Q: What does r2SCAN give for monoclinic BaMg2Sb4Sr3 (No. 8)?
A: The lowest zone-center optical phonon frequency (negative if imaginary) is 55.69 cm^-1, the one-third of the trace of the high-frequency dielectric tensor is 8.357 and the n_avg (long-wavelength limit, mean over directions) is 2.891.

Q: What does SevenNet-0 (machine-learned potential) give for rhombohedral C2HfWZr (No. 160)?
A: The lowest zone-center optical phonon frequency (negative if imaginary) is 86.28 cm^-1.